Simulation summary

Task: estimate the OFR2 result for a neutral vacancy on the Au sublattice (v$_{Au}$) in V$_6$IrAu (Pm$\bar{3}$) (32-atom cell, from the pure elements) (remark: doubtful: it includes the strain energy of another functional's geometry).
Answer: E$_f$ 3.7 eV

Task: estimate the GAM result for Ga3NPSb (Cm).
Answer: calculated band-gap energy 0.0 eV

Q: What does DFT-r2SCAN give for the (11$\bar{2}$0) surface plane of KLiHgF$_6$ (P312) (5.4 Å film)?
A: The mean nearest-neighbour distance is 1.974 angstrom, the distance between the top and bottom atomic planes of the slab is 4.822 angstrom and the closest atom–atom distance is 1.786 angstrom.

Task: estimate the DFT-HSE06 result for Zr substituting for Hf in Hf2NbPd9 (P4/mmm) (1 in 4).
Answer: D(E) averaged from about 0.4 eV below to about 0.4 eV above E$_F$ 0.582 states/eV per atom

Task: estimate the MS-PBEl result for a neutral Y vacancy in Y3Fe4Si4 (I-43m) (33-atom cell).
Answer: D(E) averaged from about 0.4 eV below to about 0.4 eV above E$_F$ 0.827 states/eV per atom

Task: estimate the DFT-PBEsol result for a film with its surfaces parallel to the (100) planes of BaPt$_4$Si$_4$ (about 13 Å thick (on the ordered crystal's own axes), with Pd for the outermost Pt).
Answer: D(E) averaged from about 0.2 eV below to about 0.2 eV above E$_F$ 0.339 states/eV per atom

Q: What does r2SCAN-L give for Pd$_4$CuNiIn$_6$ (I4/mmm) (remark: doubtful: it includes the strain energy of another functional's geometry)?
A: The E$_f$ is -0.3 eV/atom.

Task: estimate the OFR2 result for a substitutional Ga impurity at the In site (Ga$_{In}$) in L12 Ni$_3$In (1 in 8).
Answer: D(E) averaged from about 0.4 eV below to about 0.4 eV above E$_F$ 0.940 states/eV per atom, spin polarisation near the Fermi level -33.80 %, net μ$_{spin}$ per cell 6.244 Bohr magnetons and max. atomic spin moment m$_s$ 0.307 Bohr magnetons

Q: What does DFT (LDA) give for ZnGeAs2 (P-4m2)?
A: The D(E) averaged from about 0.4 eV below to about 0.4 eV above E$_F$ is 0.089 states/eV per atom.

Task: estimate the WC result for a film with its surfaces parallel to the (001) planes of Au$_6$Ag$_5$In (about 12 Å thick ({110} on the underlying tetragonal axes)).
Answer: workfunction 4.6 eV

Task: estimate the DFT-r2SCAN result for Ni substituting for Fe in NbFeRh6 (P4/mmm) (1 in 4).
Answer: lattice parameter a 5.409 angstrom, c 3.817 angstrom, mean distance between the dopant and its 12 nearest neighbours 2.682 angstrom and volumetric strain based on volume per atom -0.282 %

Q: What does DFT-PBEsol give for a substitutional H impurity at the O site (H$_{O}$) (3-fold site) in a sheet of PdSeO$_3$ (1 in 18) (remark: doubtful)?
A: The net μ$_{spin}$ per cell is 0.333 Bohr magnetons and the max. atomic spin moment m$_s$ is 0.081 Bohr magnetons.